Calculated properties

Within SevenNet-0 (machine-learned potential), ordered Sn₀.₅Si₀.₅O₂ (space group No. 3) (biaxial ε∥ = +2%, (001) plane) is found to have an energy relative to the unstrained cell of 1.645 meV/atom and a mean in-plane stress, positive in tension of 0.822 GPa. ordered W₀.₅Mo₀.₅N (space group No. 25) (+2% strain applied along the [100] axis) was studied in PET-OMat-S (machine-learned potential), where its volume equals 10.3 Å³ per atom. Na₄CdTl₃ (space group No. 115) (biaxial ε∥ = -2%, (100) plane) was studied in revPBE, where its density of states within about 0.2 eV of the Fermi level equals 0.291 states/eV per atom, its energy relative to the unstrained cell equals 2.840 meV/atom and its mean in-plane stress, positive in tension equals -0.853 GPa. Within GGA-PBE, Co₃NiSi₄ (space group No. 146) (+3% (0001) biaxial strain, out-of-plane dimension fixed) is found to have a density of states within about 0.2 eV of the Fermi level of 0.417 states/eV per atom and a mean in-plane stress, positive in tension of 12.59 GPa.